First-principles data

[r²SCAN on an unrelaxed geometry taken from a crystal] gaseous Y(C9H15O2)3(bipy) (C9H15O2 has SMILES CC(C)C(=O)C=C([O-])C(C)C), from the crystalline phase in P-1 with Z_prim = 4, hypothetical structure borrowing the Er analogue's packing: energy of S = 1 above S = 0 = 293 kJ mol⁻¹